First-principles data

Stillinger-Weber (force field) run on trigonal Zn₆S₃Se₂Te (space group #156) finished: lowest optical phonon at the zone centre (negative if imaginary) = 38.74 cm⁻¹
PET-OMat-S (machine-learned potential) run on tetragonal HfCo₂Si₂ (space group #139), under biaxial strain of -2% in the (110) plane finished: lowest optical phonon at the zone centre (negative if imaginary) = 128.3 cm⁻¹
BLYP run on HfSeH2 (space group R3m), -2.25% biaxial strain in the (0001) plane, other dimensions held finished: lowest optical phonon at the zone centre (negative if imaginary) = 163.5 cm⁻¹
SevenNet-0 (machine-learned potential) run on Fe6ZnGe (space group P4/mmm) finished: lowest optical phonon at the zone centre (negative if imaginary) = 70.99 cm⁻¹
HSE06 hybrid DFT run on CrB-type TaB, under biaxial strain of +0.8% in the (001) plane finished: lowest optical phonon at the zone centre (negative if imaginary) = 161.5 cm⁻¹
SevenNet-0 (machine-learned potential) run on CsLuGaF7 (space group Amm2) finished: lowest optical phonon at the zone centre (negative if imaginary) = 52.14 cm⁻¹
rVV10 run on monoclinic SiAs (space group #12) finished: lowest optical phonon at the zone centre (negative if imaginary) = 66.42 cm⁻¹
DFT (PBEsol) run on CSe2 (space group C2221) finished: lowest optical phonon at the zone centre (negative if imaginary) = -56.15 cm⁻¹